First-principles data

r2SCAN+rVV10 gives HfTi2S6 [P-31m] a distance to the next valence band of 0.00 eV. r2SCAN+rVV10 predicts that rubidium samarium holmium telluride (Rb3SmHo2Te6) [C2/m] has a distance to the next valence band of 0.00 eV. r²SCAN predicts that α-mercuric chromate has a distance to the next valence band of 0.00 eV. r²SCAN gives CaSnS3 [Pnma] a distance to the next valence band of 0.00 eV. r²SCAN predicts that Pb5(PO4)3Cl [P63/m] has a distance to the next valence band of 0.00 eV. r²SCAN predicts that Cs1 H4 O5 Sb1 [P-1] has a distance to the next valence band of 0.01 eV. r²SCAN gives C4 Cs2 N4 Pt1 [Imma] a distance to the next valence band of 0.61 eV. r2SCAN+rVV10 predicts that rubidium neodymium telluride (RbNdTe2) [R-3m] has a distance to the next valence band of 0.00 eV.